## CuGeO$_3$ (P2$_1$/c), +3% (001) biaxial strain
PET-OMAD-S (machine-learned potential) results
E$_{strain}$: 11.48 meV per atom
mean in-plane stress (negative in compression): 5.408 GPa